- Na substitutional at the Sn site of freestanding single-layer 1T-SnS2: HSE06 (remark: the same atoms are lower as another defect; r2SCAN+rVV10 and HSE06 give different structures; such sites, shapes and spins missed their lab check) shortest Na–S interatomic distance at charge -2 2.70 Å, Bader charge of the Na atom in charge state -2 0.84 e
- Na on Mo's site in free-standing monolayer 2H-MoS2: HSE06 (remark: such sites, shapes and spins missed their lab check) shortest Na–S interatomic distance at charge -1 2.60 Å, Bader charge of the Na atom in charge state -1 0.81 e, total magnetic moment (spin only) in charge state -2 1 Bohr magnetons, shortest Na–S interatomic distance at charge -2 2.58 Å, Bader charge of the Na atom in charge state -2 0.81 e